Task: estimate the r2SCAN meta-GGA result for VNi₂Ga/H-terminated diamond(111).
Answer: interface energy per unit area 0.04 J/m²

Q: What does r2SCAN meta-GGA give for Y2In on ZnO(10-10)?
A: The interface energy per unit area is -6.45 J/m².

Q: What does r2SCAN meta-GGA give for HfGa3 on 3C-SiC(001)?
A: The interface energy per unit area is 2.17 J/m².

Task: estimate the r2SCAN meta-GGA result for TaCr₂/β-Ga₂O₃(001).
Answer: interface energy per unit area 0.58 J/m²

Q: What does r2SCAN meta-GGA give for Ni₅Ga₃/3C-SiC(001)?
A: The interface energy per unit area is 1.46 J/m².

Task: estimate the r2SCAN meta-GGA result for LaH2 on 6H-SiC(000-1).
Answer: interface energy per unit area 1.64 J/m²

Task: estimate the r2SCAN meta-GGA result for VRh₃/AlN(000-1).
Answer: interface energy per unit area 2.37 J/m²

Q: What does r2SCAN meta-GGA give for HfGe₂/β-Ga₂O₃(100)?
A: The interface energy per unit area is -2.32 J/m².

Task: estimate the r2SCAN meta-GGA result for SrGe/SiGe(110).
Answer: interface energy per unit area 0.62 J/m²

Q: What does r2SCAN meta-GGA give for Ir/AlGaAs₂(110)?
A: The interface energy per unit area is 0.85 J/m².

Task: estimate the r2SCAN meta-GGA result for PdAs2 on ZnO(000-1).
Answer: interface energy per unit area 1.40 J/m²

Task: estimate the r2SCAN meta-GGA result for NbIr/GaN(000-1).
Answer: interface energy per unit area 0.98 J/m²